Computed values

optB86b-vdW run on Nb2Se3S [P3m1] finished: V/N = 20.9 A^3/atom
DFT (r2SCAN) run on AgMnCrO4 [Imma] finished: maximum magnetic moment on an individual atom = 2.70 μB, magnetic polarization J = 0.89 T, energetic preference for ferromagnetism over the lowest-lying alternative ordering = 5 meV per magnetic atom
DFT (PBE) run on YScGe [P4/nmm] finished: V/N = 23.3 A^3/atom
r2SCAN+U+rVV10 run on Co2CrBr6 [Pnn2] finished: maximum magnetic moment on an individual atom = 3.55 μB, magnetic polarization J = 0.00 T, energetic preference for ferromagnetism over the lowest-lying alternative ordering = -27 meV per magnetic atom